r²SCAN on r²SCAN+rVV10 geometries gives an isolated slab with 6 metal-atom layers built from bulk ferroelectric Pca21 ZrO₂ in the (111) orientation (polar axis c, with 1 × (OH⁻ added on the positive face and H⁺ added on the negative face), doped with 1 La for Zr and 1 interstitial H per 46 Å² cell, dopants in the outermost cation layer at the polarization's positive face) (remark: not checked against measurements) a solution energy with chemical potentials set by H₂O, hexagonal La₂O₃ and monoclinic ZrO₂ of -2.013 eV per La.